According to r2SCAN on r2SCAN+rVV10 geometries, a surface Zn atom (bonded to 3 O, and to F of the adsorbate; 1.2 Å below the adsorbate-free surface's top heavy atom) beside reacted HF (split into F (on Zn) and H (on O)) on hydroxyl-terminated wurtzite ZnO(0001) with bridging OH at a surface density of 5.6 nm⁻² (coverage 0.92 per nm²) (remark: the slab has an unscreened polarization field; other products may be lower) has a ground-state partial charge on Zn from Bader analysis of 1.31 e and a Q_Bader of Zn (final state, incl. core-hole charge) of 1.90 e.

At the DFT (r2SCAN) level, the Zn_Ga–Hf_In complex in InGaZnO4 (IGZO) in P2/m, monoclinic (Ga and Zn ordered in rows, charge 0, on the In site with 6 O at 2.17 to 2.23 Å, atom: Zn with 5 O at 1.99 to 2.15 Å, part of the defect) shows a ground-state q_Bader(Zn) of 1.34 e and a Bader charge difference Δq of Zn (defective minus pristine crystal) of 0.01 e.